Computed values

LDA gives CrMnTiO₆ (P312, No. 149) (remark: not the ground state; doubtful: it includes the strain energy of another functional's geometry) an E_mix (ref. TiMn₂O₆ and TiCr₂O₆, both P3̄1m) of 15.85 meV per atom.